PBEsol on HSE06 geometries run on bixbyite In2O3 (space group Ia-3), Ge_In-N_O complex, charge +3, spin 1/2, on the In site with 6 O at a mean 2.19 Å, about C1 symmetry, nucleus: In with 6 O at 2.11 to 2.33 Å, 3.19 Å from the atom with the most spin finished: quadrupole coupling eQVzz/h of ¹¹⁵In = 225 MHz, net spin on the atom (in its Voronoi cell) = 0.008 electrons
PBEsol on HSE06 geometries run on InGaZnO4 (space group P2/m), Li_Zn-N_O complex, Ga and Zn ordered in rows, charge +3, spin 1/2, on the O site with 2 Ga and 2 Zn at a mean 1.99 Å, about C1 symmetry, nucleus: In with 6 O at 2.08 to 2.24 Å, 3.05 Å from the atom with the most spin finished: quadrupole coupling eQVzz/h of ¹¹⁵In = 149 MHz, net spin on the atom (in its Voronoi cell) = 0.006 electrons